the gas-phase reaction MnI(CO)5 → MnI(CO)4 + CO
functional: PBE0-D3(BJ)
remark: this method missed its lab check
bond dissociation enthalpy at 298 K: 133.7 kJ mol⁻¹
ΔS of reaction at T = 298 K and p = 1 bar: 169 J/(mol K)

gas-phase reaction Bi(vinyl)3 → Bi(vinyl)2 + vinyl
functional: r2SCAN-D4//PBE0-D3(BJ)
remark: not checked against measurements
bond dissociation enthalpy at 298 K: 208.3 kJ mol⁻¹

the gas-phase reaction SiCl2(NH2)2 → SiCl(NH2)2 + Cl
functional: ωB97M(2)//PBE0-D3(BJ)
bond dissociation enthalpy at 298 K: 484.8 kJ mol⁻¹

gas-phase reaction TiF4(AsH3) → TiF4 + AsH3
functional: CCSD(T)//PBE0-D3(BJ)
remark: not checked against measurements
bond dissociation enthalpy at 298 K: 12.8 kJ mol⁻¹

gas-phase reaction ReCp(CO)2(SMe2) → ReCp(CO)(SMe2) + CO
functional: CCSD(T)//PBE0-D3(BJ)
remark: not checked against measurements
bond dissociation enthalpy at 298 K: 267.1 kJ mol⁻¹

gas-phase reaction SiCl3(NEtMe) → SiCl3 + NEtMe
functional: ωB97M(2)//PBE0-D3(BJ)
remark: not checked against measurements
bond dissociation enthalpy at 298 K: 414.6 kJ mol⁻¹

gas-phase reaction LaCp3(C2H4) → LaCp3 + C2H4
functional: ωB97M-V//PBE0-D3(BJ)
remark: not checked against measurements
bond dissociation enthalpy at 298 K: 37.6 kJ mol⁻¹
reaction free energy at 298 K and 1 bar: -1 kJ mol⁻¹
reaction free energy at 500 K and 1 bar: -28 kJ mol⁻¹
reaction free energy at 700 K and 1 bar: -55 kJ mol⁻¹

the gas-phase reaction MoO2Cl2(NHMe2) → MoO2Cl2 + HNMe2
functional: ωB97M(2)//PBE0-D3(BJ)
remark: this method missed its lab check
bond dissociation enthalpy at 298 K: 95.8 kJ mol⁻¹